Calculated properties

We ran RPBE on off-center F on Co's site in CoSi2 [Fm-3m] (remark: not checked against measurements) and found that its formation energy above that of the most favorable F site, at the Co-rich extreme where the formation energy of a native defect falls to zero is 0.23 eV.
We ran HSE06 at r2SCAN's lattice on a complex of a Be atom occupying a Ga lattice site and a Fe atom occupying a Ga lattice site in monoclinic gallium oxide (charge +1, at a 4-fold site of Ga and a 6-fold site of Ga, C1 symmetry, local vibrational mode: the 2nd highest of 2) (remark: its lab check passed, but had no case like this; may lie within the host's longitudinal optical band) and found that its harmonic frequency ω is 877 cm^-1.
We ran r2SCAN+rVV10 on the reaction In(CH3)3(g) → In(CH3)2* + CH3* (dissociative adsorption) at the two atoms of one dimer (bare Si and bare Si) on otherwise H-passivated Si(001)-(2 × 1) surface (2.36 nm² surface cell) (remark: its k-points omit Γ, so the gap may be too wide) and found that its calculated thin-slab band gap including surface states before the reaction is 1.17 eV and its calculated HOMO–LUMO gap of the thin slab with adsorbed reaction products (including surface states) is 1.96 eV.
When an O atom (of a hydroxyl; neighbours Ga at 1.92 Å (which has 5 O), Ga at 2.04 Å (5 O); H at 0.973 Å; 0.97 Å from the defect) at interstitial H (charge +1; as a hydroxyl; nearest metals Ga at 2.4 Å, Ga at 2.4 Å, Ga at 2.7 Å, Ga at 2.8 Å and Ga at 3.0 Å) in amorphous indium-gallium oxide (1:2 In:Ga) (1 eV smearing, energy calibration from the experimental ZnO peak position) is calculated with LAK with a full core hole on r2SCAN geometries (remark: not checked against measurements; a learned potential made the glass; includes a lasting rearrangement of the glass), the X-ray absorption cross-section σ at O K-edge peak 1 of 2 is 1.38 Mb and the O K-edge XANES peak height (absolute cross section, 2nd of 2 peaks) is 0.94 Mb.
When a Mg atom occupying a Hf lattice site in ferroelectric orthorhombic hafnium oxide (N↑ − N↓ equivalent to 0 μB at q = 0 and 1 μB at q = -1) is calculated with DFT-HSE06 (remark: one charge is never the lowest (negative U)), the acceptor level (0/−) above E_v is 1.70 eV and the acceptor level (0/−) below E_c is 4.38 eV.
We ran RPBE//r2SCAN+rVV10 on the reaction O-H* + AlMe3 → O-AlMe2* + CH4 (first ligand exchange) on hydroxylated rutile SnO2(110), with 4.7 terminal OH and 4.7 bridging OH per nm² (1.29 nm² cell) (remark: not checked against measurements; other bonds change too; sensitive to the slab's thickness) and found that its adsorption energy of the reactant before it reacts (negative values mean binding) is 0.03 eV, its ΔE_rxn from the separated reactants to the separated products is -2.03 eV, its reaction energy from separated reactants to adsorbed products, before desorption is -1.92 eV and its energy needed to release the adsorbed product into the gas phase is -0.10 eV.
When the reaction HF* → F* + H* on Si-terminated tetragonal MoSi2(112) precovered with 16.9 F per nm² (1.24 nm² surface supercell) is calculated with harmonic transition-state theory on optB88-vdW//rev-vdW-DF2 (remark: the same calculation in rev-vdW-DF2 missed its lab check on clean surfaces' barriers; the layer has a lower arrangement that the search missed; the barrier may be too high, as the path starts above the reactants' lowest state; the surface itself rearranges; the layer rearranges into a higher form than its reference, and a lower one may exist; may include a further rebuilding of the surface), the log10(s_r) at 300 °C, with s_r the reactive sticking coefficient without blocking by the layer is -9.9.
We ran DFT-r2SCAN on a (111) slab of gallium phosphide [F-43m] (P atom 0.08 Å beneath the outermost atom on one side of a stepped slab, thickness 18.9 Å, in-plane cell 7.71 Å × 7.71 Å, cell angle 60°) (remark: may depend on the slab's thickness) and found that its QTAIM atomic charge is -0.73 e and its shortest phosphorus-gallium distance is 2.289 Å.
We ran DFT-HSE06 on V_Si close to the interface between nitrided SiO2 and the polar faces of 4H-SiC (3.2 Å into the 4H-SiC from interface 1, the Si face, (0001), of 4H-SiC against nitrided SiO2, at a site bonded to 4 C, Fermi level at the VBM of 4H-SiC, against Si) (remark: one site in one model; not checked against measurements) and found that its E_form(q = -1) is 9.02 eV, its E_form(q = -2) is 11.13 eV, its E_form(q = -3) is 13.90 eV and its E_form(q = -4) is 17.14 eV.
When the reaction H2O2* → OOH* + H* on Mo(110) precovered with 4.5 N(CH3)2 per nm² (1.12 nm² cell) is calculated with rev-vdW-DF2 (remark: not checked against measurements), the reaction energy for separately adsorbed reactants and products is -0.25 eV.
We ran HSE06 on r2SCAN geometries on a metal with a share of the trapped electrons at an O vacancy holding one H (charge -1; with two electrons trapped on metals) in amorphous In-Ga-Zn oxide (In:Ga:Zn = 1:2:1) (remark: such values missed their lab check, which had only other elements; a learned potential made the glass; some sites may ionize in a larger cell; some sites aren't minima in HSE06; some sites include a lasting rearrangement of the glass; most sites are probably less stable than at charge +1) and found that its site-averaged magnitude of C_Q for ¹¹⁵In coordinated to 5 O (3 sites) is 164 MHz.
We ran optB88-vdW on rev-vdW-DF2 geometries on an ordered monolayer of the thiol C12H23F3S (R-SH → RS* + ½ H2, R = 12,12,12-trifluorododecyl) on adsorbate-free NiAl(110) (surface density 2.89 molecules per nm², 1 in each cell) (remark: not checked against measurements; noisy by about 0.05 eV) and found that its substrate work function before coating is 4.90 eV.
We ran PBEsol on HSE06 geometries on a complex of a La atom occupying an Al lattice site and an interstitial Cu atom in α-alumina (charge 0, spin 1/2, about C1 symmetry, nucleus: O with 4 Al at 1.87 to 2.09 Å, 3.32 Å from the atom with the most spin) (remark: this charge is never the stable one) and found that its ¹⁷O A_iso is -30.8 MHz, its anisotropic ¹⁷O hyperfine coupling constant b (A∥ = a + 2b) is -2.18 MHz, its ¹⁷O quadrupole coupling constant is 1.53 MHz and its net spin within the atom's Voronoi cell is 0.022 electrons.
We ran optB88-vdW on rev-vdW-DF2 geometries on an ordered monolayer of the phosphonic acid C12H27O3P (R-PO(OH)2 → RPO3H* + ½ H2, R = dodecyl) on unmodified ruthenium (10-10) (surface density 3.49 molecules per nm², 2 in each cell) (remark: this kind of calculation missed its lab check; such changes were mostly too negative; noisy by about 0.05 eV) and found that its Φ_coated − Φ_uncoated is -1.24 eV.
When the reaction HBr(g) → HBr(surface, split or whole) on HBr-adsorbed α-quartz SiO2(0001) (2.8 molecules/nm², initially bare with Si–O–Si termination) (surface unit cell of 1.44 nm²) is calculated with rev-vdW-DF2//r2SCAN+rVV10 (remark: not checked against measurements; a rebuilt layer, which a real surface needn't reach), the ΔE_r averaged over coverage from 0 to this value is -0.69 eV and the mean energy change of the reaction on going from 1.4 nm⁻² to this coverage is -0.62 eV.
We ran r2SCAN on HSE06 geometries on a complex of an Al atom occupying an Y lattice site and an interstitial H atom in cubic yttrium oxide [Ia-3] (charge +2, spin 1/2, on the Y site with 6 O at a mean 2.28 Å, about C1 symmetry, nucleus: Al with 4 O at 1.80 to 1.82 Å, part of the defect, 3.09 Å from the atom with the most spin) (remark: the sign means little, as η is near 1) and found that its e²qQ/h of ²⁷Al is 5.68 MHz.
We ran r2SCAN on HSE06 geometries on a complex of a Li atom occupying a Zn lattice site and a Zn-on-Ga antisite defect in IGZO [P2/m] (Ga and Zn ordered in rows, charge +1, spin 3/2, about C1 symmetry, nucleus: In with 6 O at 2.15 to 2.24 Å, 4.45 Å from the atom with the most spin) (remark: the isotropic part lacks core polarization) and found that its ¹¹⁵In isotropic hyperfine constant is -26.5 MHz and its ¹¹⁵In dipolar hyperfine coupling T (A∥ = A_iso + 2T) is 0.41 MHz.
When the reaction Ir(CH2CHCHCH2)Cp(g) + 2/3 O2(g) → Ir(s) + CpH(g) + 5/6 CH2CHCHCH2(g) + 2/3 CO2(g) is calculated with ωB97M(2) with measured sublimation enthalpies (remark: the same calculation in ωB97M-V missed its lab check), the ΔH_r at 298 K is -2.30 eV.
When the decomposition of SiIN(CH3)2* into SiN(CH3)2* and I* over Si/Ti-terminated TiSi2(131) in the C54 phase (lattice constants ordered a < b < c) is calculated with rev-vdW-DF2 (remark: this method missed its lab check; a bond is so stretched that an adsorbate may be little more than its pieces), the forward barrier E_a,fwd, referenced to the adsorbed reactant is 0.37 eV.
We ran harmonic transition-state theory on r2SCAN+rVV10//rev-vdW-DF2 on the reaction ScCp3* → Sc(cyclo[CCHCHCHCH])Cp2* + H* on Al/Sc-terminated Al3Sc(111) precovered with 2.5 (Cp) per nm² (2.03 nm² cell) (remark: the same calculation in rev-vdW-DF2 missed its lab check on clean surfaces' barriers; the surface itself rearranges; an adsorbed state may be short-lived; only an estimate, as no saddle converged; may be too fast, as any rise to the separated fragments isn't counted) and found that its lg(k_fwd/s⁻¹) at 200 °C is 5.3, its lg(k_fwd/s⁻¹) at 300 °C is 6.8 and its lg(k_fwd/s⁻¹) at 400 °C is 7.8.
When a dangling bond on a Ge atom back-bonded to two Ge and one Si, near the interface between SiO2 and unstrained Si0.25Ge0.75(001) (0.5 Å into the Si0.25Ge0.75 from interface 2, total charge 0, reaction: Ge-H → H in one of that atom's back bonds) is calculated with RPBE + transition-state theory with a kT/h prefactor (remark: one path at one site in one model; the same calculation in HSE06 missed its lab check), the log10(k_f/s⁻¹) with zero-point energy correction at 125 °C is -2.1 and the log10(k_f/s⁻¹) with zero-point energy correction at 400 °C is 4.3.
When the gas-phase ligand-exchange reaction BBr3 + SiH2Cl2 → BHBr2 + SiHBrCl2 is calculated with transition-state theory with Eckart tunneling on PBE0-D3(BJ)//ωB97X-D3(BJ) (remark: not checked against measurements), the log10 of the bimolecular rate constant in cm³/(molecule·s) at 100 °C (high-pressure limit) is -24.2, the log10 of the bimolecular rate constant in cm³/(molecule·s) at 200 °C (high-pressure limit) is -22.3, the log10 of the bimolecular rate constant in cm³/(molecule·s) at 300 °C (high-pressure limit) is -21.0 and the log10 of the bimolecular rate constant in cm³/(molecule·s) at 400 °C (high-pressure limit) is -20.1.
When an Ag atom occupying a Zn lattice site in zinc-blende ZnS (N↑ − N↓ equivalent to 2 μB at q = +1 and 1 μB at q = 0) is calculated with DD-r2SCAN (remark: from an extrapolated curve; such barriers missed their lab check, and real ones can be far lower), the ΔE_b for hole capture, q = 0 (classical, from potential energy curves along the configuration coordinate) is 0.00 eV and the hole capture barrier from Marcus theory (initial charge state 0) is 0.00 eV.
When Ge on C's site in HfC [Fm-3m] is calculated with RPBE on r2SCAN geometries (remark: not checked against measurements), the solution energy of Ge relative to bulk Ge and diamond is 3.38 eV.